{"compound": "gas-phase dissociative ionization e⁻ + MgCl(NEt2) → MgCl⁺ + NEt2 + 2 e⁻", "method": "B2GP-PLYP-D3(BJ)//ωB97X-D3(BJ)", "remark": "not checked against measurements", "thermochemical threshold energy at 0 K [eV]": 10.77}
{"compound": "polar orthorhombic (Pca21) Hf0.5Zr0.5O2 with Y on 6.25% of the cation sites and compensating vacancies on 1.56% of the O sites", "system": "(111) film at +1% biaxial strain, one quasi-random Hf15Zr15Y2O63 cell, uniform polarization reversal with the polar and spacer layers swapping roles", "method": "r2SCAN+rVV10", "mean travel of the anions relative to the cations [Å]": 0.510, "effective charge of an anion over its travel [e]": -1.96}
{"compound": "the reaction RhF6* + B* → RhF5* + BF* on Rh(111)", "method": "rev-vdW-DF2", "Rh-F distance in the transition state (breaking bond) [Å]": 1.89, "F-B distance in the transition state (forming bond) [Å]": 2.81, "magnitude of the transition state's imaginary frequency (rigid slab) [cm-1]": 39, "net Bader charge on the adsorbate in the transition state [e]": -0.96, "zero-point correction to the forward barrier [eV]": -0.01}
{"compound": "ZB GaAs", "system": "Ir interstitial defect (Ir_{i}), overall spin moment 2 μB when the defect charge is +1, 1 μB when it is 0, metastable arrangement when it is +1", "method": "HISS", "remark": "the spin is unsure; other motions may carry the capture; such barriers missed their lab check, and real ones can be far lower", "Marcus capture barrier (electron capture at charge +1) [eV]": 0.59}
{"compound": "asymmetric 61.9° grain boundary (1 -5 5)/(-7 -1 1) (Σ17) in L12 Al3Lu", "method": "DFT-r2SCAN", "remark": "may depend on the cell's size", "excess volume per area [Å]": 0.32, "shortest Al-Al distance [Å]": 2.61, "shortest Al-Lu distance [Å]": 2.79, "shortest Lu-Lu distance [Å]": 3.71}
{"compound": "loss of one O atom from adsorbed HCOO to the Ir(111) surface, leaving HCO* and O*", "method": "RPBE//rev-vdW-DF2", "remark": "not checked against measurements", "reaction energy (each species adsorbed separately) [eV]": 0.61}
{"compound": "the gas-phase reaction AuMe3(PH3) → AuMe3 + PH3", "method": "CCSD(T)//PBE0-D3(BJ)", "bond dissociation enthalpy at 298 K [kJ/mol]": 112.9}
{"compound": "formation of [Sn(NH3)4]²⁺ from [Sn(NH3)3(H2O)2]²⁺ and NH3 with release of 2 H2O in aqueous solution", "method": "ωB97M-V/SMD//B3LYP-D4 with 12 explicit outer waters plus a DLPNO-CCSD(T) correction found without them", "remark": "the same calculation in ωB97M-V/SMD missed its lab check; the method's mean absolute error on like measurements is 2.3 log units", "log10 of the binding constant at 25 °C": 1.1}
{"compound": "a-Ta2O5 with an OH site density of 4.7 sites/nm²", "system": "reaction O-H* + MoCl5 → O-MoCl4* + HCl at a full inhibitor layer of acetylacetone (enol) (bound by Hacac + OH* → C5H7O2* + H2O; 3.1 per nm²), less one molecule per cell,, surface cell area 1.27 nm², p = 10 Pa", "method": "transition-state theory on optB88-vdW//r2SCAN+rVV10", "remark": "not checked against measurements; one patch of a glass that a learned potential made; the slab has a lower form; with estimated vibrations", "log10 of the net rate per site in s⁻¹, ignoring competing reactions (250 °C)": 4.1, "log10 of the net rate per site in s⁻¹, ignoring competing reactions (400 °C)": 4.1, "log10 of the net rate per site in s⁻¹, ignoring competing reactions (550 °C)": 4.0}
{"compound": "amorphous InGaZnO4 of low density (5.24 g/cm³)", "system": "O atom (bonded to 1 In, 1 Ga and 1 Zn; 3.39 Å from the defect) at an O vacancy (charge 0; the missing O was bonded to 1 In and 2 Zn; nearest metals Zn at 1.6 Å, In at 1.8 Å, Zn at 2.1 Å, Zn at 3.8 Å and In at 4.0 Å)", "method": "DFT-r2SCAN", "remark": "not checked against measurements; a learned potential made the glass; with the core hole its sign may differ", "initial-state O 1s binding-energy shift (relative to its element's mean in the defect-free film) [eV]": -0.59, "initial-state O 1s binding-energy shift (relative to the same atom without the defect) [eV]": -0.35}
{"compound": "a Si dangling bond (backed by three C) near the interface of SiO2 on the polar faces of 4H-SiC (model 3)", "system": "0.6 Å into the 4H-SiC from interface 1, the Si face, (0001), of 4H-SiC against SiO2, total charge 0, reaction: Si• + H2 → Si-H + H", "method": "r2SCAN+rVV10", "remark": "one path at one site in one model; the released atom ends up bonded, not free; the same calculation in HSE06 missed its lab check", "reverse barrier [eV]": 2.13}
{"compound": "amorphous-phase Hf2Si2O5N2", "system": "reaction Hf-N + NH3 → Hf-NH2 + H-N of one molecule with one Hf-N bond, at one 2.01 Å bond picked for a low transition state and for a low product, with the attacked Hf bonded to 4 O and 2 N, and the leaving N to 2 Si and 1 Hf at angles of 121° and 138° to the bond", "method": "r2SCAN+rVV10", "remark": "a learned potential made the glass; other bonds change too; the attacked bond doesn't fully break", "zero-point correction to the reaction energy (from the free gas and the empty glass) [eV]": 0.11}
{"compound": "interstitial O at the Σ3 (111)[1-10] symmetric tilt grain boundary in bcc Mo", "system": "one O atom per 0.17 nm² of boundary, pulled along its normal at 0 K with the lateral lattice held, 30-site bicrystal 4.5 Å across at its narrowest with boundaries 14 Å apart, strain counted from the clean bicrystal's length, tension positive", "method": "DFT-PBEsol", "normal stress (at 0% strain) [GPa]": -6.1, "normal stress (at 3% strain) [GPa]": 5.9, "normal stress (at 6% strain) [GPa]": 15.0, "normal stress (at 9% strain) [GPa]": 21.6, "normal stress (at 12% strain) [GPa]": 24.4}
{"compound": "beta-Si3N4", "space_group": "P63/m", "system": "Mg on Si's site next to a vacancy of N, on the N site with 3 Si neighbours at a mean 1.73 Å, net spin 1 μB at charge 0 and 0 μB at charge -1", "method": "DFT-HSE06", "remark": "one charge is never the lowest (negative U); such values missed their lab check", "effective phonon energy (charge 0, along the 0/-1 configuration coordinate) [meV]": 33, "relaxation energy (charge -1, from the geometry of charge 0) [eV]": 1.59, "Huang Rhys factor (charge -1, from the geometry of charge 0)": 34, "effective phonon energy (charge -1, along the 0/-1 configuration coordinate) [meV]": 43, "emission width at 0 K (electron capture at charge 0) [eV]": 0.65}
{"compound": "reaction [Ag(C2H3N3)(H2O)2]⁺ ⇌ [Ag(C2H2N3)(H2O)] + H2O + H⁺ in aqueous solution", "system": "ligand, in any protonation state: 1,2,4-triazole", "method": "r2SCAN-D4/SMD//B3LYP-D4 with 12 explicit outer waters", "remark": "the same calculation in ωB97M-V/SMD missed its lab check; the method's mean absolute error on like measurements is 2.6 log units", "pKa at 25 °C": 2.4}
{"compound": "a-Al2O3 on a-InGaZn4O7", "system": "Zn atom (bonded to 3 O at 1.86 to 1.92 Å; 1.8 Å from the defect's centre; at the interface) at an O vacancy with added 2 H (charge +4; 0.3 Å into the amorphous InGaZn4O7 from the interface) in a stack", "method": "HSE06 ΔSCF", "remark": "atoms' shifts narrowly missed their lab check; one small model of the interface; includes a wider rearrangement of the stack; atoms move off their sites; the passivant doesn't stay bonded at the defect", "core-level Zn 2p binding-energy shift (relative to the same atom without the defect) [eV]": 1.57}
{"compound": "amorphous In-Ga-O with In:Ga = 1:5", "system": "O atom (of those within 4 Å) whose 1s level changes most at an O vacancy holding one H (charge +1)", "method": "LAK ΔSCF on r2SCAN geometries", "remark": "not checked against measurements; a learned potential made the glass; without the cell's charged background, about 0.2 eV higher per unit of positive charge; some sites include a lasting rearrangement of the glass", "core-level O 1s binding-energy shift (relative to its element's mean in the defect-free film, mean over 6 sites) [eV]": 0.29, "core-level O 1s binding-energy shift (relative to its element's mean in the defect-free film, lowest of 6 sites) [eV]": -0.51, "core-level O 1s binding-energy shift (relative to its element's mean in the defect-free film, highest of 6 sites) [eV]": 0.64}
{"compound": "amorphous In-Ga-Zn oxide (In:Ga:Zn = 4:2:3)", "system": "O atom (neighbours Ga at 1.83 Å (which has 3 O), Zn at 2.17 Å (4 O), In at 2.21 Å (5 O), In at 2.22 Å (6 O); 3.08 Å from the defect) at an O vacancy (charge +1; the missing O was bonded to 1 In, 1 Ga and 2 Zn; nearest metals Ga at 1.7 Å, Zn at 2.1 Å, Zn at 2.2 Å, In at 2.4 Å and Zn at 3.5 Å)", "method": "LAK on r2SCAN geometries", "remark": "a learned potential made the glass; this form is never the stable one in HSE06", "net s spin on the atom (in its PAW sphere) [electrons]": 0.004, "net p spin on the atom (in its PAW sphere) [electrons]": 0.058}
{"compound": "gadolinium-doped ZrO2, antipolar orthorhombic phase (Pbca), 6.25% of cation sites doped, 1.56% of oxygen sites vacant as compensation", "system": "film constrained in plane to the (111) net of the polar phase, biaxially strained by +3%, own lowest-energy orientation, alloy modeled by one Zr30Gd2O63 SQS", "method": "DFT-r2SCAN", "remark": "not checked against measurements; 4f levels left out", "calculated band gap (counting any defect levels) [eV]": 4.15}
{"compound": "Mo5Si3", "space_group": "I4/mcm, no. 140", "system": "(100) face, outer planes as cut: Mo2Si2/Mo2/Si2/Mo2 at depths of 0.0/0.7/1.6/2.2 Å, axes: 9.7 × 9.7 × 4.9 Å", "method": "optB88-vdW//rev-vdW-DF2", "remark": "not checked against measurements", "work function [eV]": 5.01}
{"compound": "beta-Ga2O3", "space_group": "C2/m, no. 12", "system": "Te atom occupying an O lattice site (TeO), O site with Ga coordination number 3 and average bond distance 1.91 Å, supercell moment 1 μB for charge +1, 0 μB for charge 0", "method": "DD-r2SCAN", "remark": "one charge is never the lowest (negative U); such values missed their lab check", "vertical emission energy if radiative (electron capture at charge +1) [eV]": 1.67, "vertical photoionization energy (electron release from charge 0) [eV]": 3.79}
{"compound": "gas-phase ion-pair formation e⁻ + GeH3(iPr) → GeH3⁻ + iPr⁺ + e⁻", "method": "r2SCAN-D4//ωB97X-D3(BJ)", "remark": "not checked against measurements", "thermochemical threshold energy at 0 K [eV]": 8.57}
{"compound": "PtAl2", "space_group": "Fm-3m, no. 225", "system": "interstitial N diffusion, N surrounded by 2 Al and 1 Pt at the rate-determining saddle point for three-dimensional diffusion", "method": "DFT-r2SCAN", "Bader charge of N [e]": -1.78, "Bader volume of N [Å³]": 14.3}
{"compound": "a-Al2O3 with an OH site density of 7.2 sites/nm²", "system": "reaction [C3H7O]* + MoO2Cl2 → Cl* + [C3H7O]MoO2Cl at a full inhibitor layer of isopropanol (bound by iPrOH + OH* → C3H7O* + H2O; 3.6 per nm²), less one molecule per cell,, surface cell area 1.11 nm², p = 10 Pa", "method": "transition-state theory on optB88-vdW//r2SCAN+rVV10", "remark": "not checked against measurements; an unconfirmed saddle; one patch of a glass that a learned potential made; the slab has a lower form; with estimated vibrations", "Arrhenius activation energy of the reaction from the adsorbed state (400 °C) [eV]": 0.89, "log10 of the rate constant of the reaction from the adsorbed state in s⁻¹ (400 °C)": 6.6, "log10 of the reverse rate constant in s⁻¹ (400 °C)": 9.9, "log10 of the reaction probability per collision (400 °C)": -2.1}